First-principles data

Formula	Symmetry	System	Functional	Result
Co2Ni3	I4/mmm	(101) surface, 9.7 Å film	PET-OMat-S (machine-learned potential)	surface energy per unit area 2.45 J m⁻²
Hf₂Mo₃Si	P6₃/mmc	point defect Zr_{Hf}, doped with 8.33% zirconium	HSE	electronic density of states near the Fermi level (within about 0.4 eV) 0.580 states/eV per atom
SnPb5O8	P2/m	-	GGA-PBEsol	average volume per atom 16.0 Å^3/atom
Be₃SeTe₅Zn₃	P3m1	point defect Bi_{Te} (site 5 of 5), substitution level 1/15	PET-OMat-S+D3(BJ) (machine-learned potential)	substitution energy E_sub 1.83 eV